DFT results

At the DFT-PBEsol level, Al2ZrSi (I4/mmm) shows an elastic Debye temperature of 556.9 K.

At the hybrid DFT (HSE06) level, In3AsO4 (P63) shows an elastic Debye temperature of 172.5 K.

According to hybrid DFT (HSE06), Mo3Nb2Ti (Cmm2) has an elastic Debye temperature of 337.9 K.

At the GAM level, Cu2CaSe2 (P-3m1) shows an elastic Debye temperature of 260.1 K.

According to DFT-PBEsol, Mg2Pt3Zn3 (Amm2) has an elastic Debye temperature of 312.1 K.

According to DFT-PBEsol, Zn3CdBe2Te6 (P3m1) has an elastic Debye temperature of 232.4 K.

According to DFT-PBEsol, HfNb5 (Cmmm) has an elastic Debye temperature of 232.4 K.

According to DFT-PBEsol, GaNiMg (I4mm) has an elastic Debye temperature of 381.4 K.

According to DFT-PBEsol, Na4Br2IClF4 (Amm2) has an elastic Debye temperature of 226.4 K.

At the DFT-PBEsol level, SnHfS4 (I-4) shows an elastic Debye temperature of 136.8 K.

At the DFT-PBEsol level, InZrMg2 (P4/mmm) shows an elastic Debye temperature of 366.7 K.

At the HSE06+D3(BJ) level, PtSnS2Te2 (P2/m) shows an elastic Debye temperature of 218.2 K.

At the hybrid DFT (HSE06) level, GaNiIr2 (P4/mmm) shows an elastic Debye temperature of 364.0 K.

According to DFT-PBEsol, Rh2Nb (Cmmm) has an elastic Debye temperature of 440.8 K.

At the DFT-PBEsol level, Al4AgRhY2 (Amm2) shows an elastic Debye temperature of 381.2 K.

According to hybrid DFT (HSE06), Ga4NP2Sb (P-4m2) has an elastic Debye temperature of 395.2 K.

According to DFT-PBEsol, LaAgMg5 (P4/mmm) has an elastic Debye temperature of 248.0 K.

At the DFT-PBEsol level, RaLi2GeSe4 (I-42m) shows an elastic Debye temperature of 206.2 K.

According to DFT-PBEsol, ZnMg3Se4 (R-3m) has an elastic Debye temperature of 357.1 K.

According to DFT-PBEsol, Ag2ScInBr6 (R3) has an elastic Debye temperature of 125.3 K.

According to DFT-PBEsol, PtCa4 (P2/m) has an elastic Debye temperature of 157.1 K.

According to DFT (r2SCAN), SnMgCl6 (R-3) has an elastic Debye temperature of 295.6 K.

According to DFT-PBEsol, AlRh2Ta (I4/mmm) has an elastic Debye temperature of 361.7 K.

According to DFT-PBEsol, Al3CuP2Se2 (P-4m2) has an elastic Debye temperature of 378.4 K.

According to hybrid DFT (HSE06), AlPd2Ta (P4/mmm) has an elastic Debye temperature of 346.1 K.

At the hybrid DFT (HSE06) level, AlNb2SiGe (Imm2) shows an elastic Debye temperature of 493.2 K.

At the PET-OMAD-S (machine-learned potential) level, Lu2Sc4Bi3Te3 (C2/m) shows an elastic Debye temperature of 184.7 K.

At the PET-OMAD-S (machine-learned potential) level, TiSc2GeO7 (Cm) shows an elastic Debye temperature of 514.2 K.

According to DFT-PBEsol, Cd6S3Se2Te (P31m) has an elastic Debye temperature of 189.9 K.

According to DFT-PBEsol, NbZnIn2 (P4/mmm) has an elastic Debye temperature of 275.5 K.

According to DFT-PBEsol, SnCd2Cs4Si (Amm2) has an elastic Debye temperature of 105.4 K.

At the DFT-PBEsol level, Zn2AgZr (F-43m) shows an elastic Debye temperature of 248.3 K.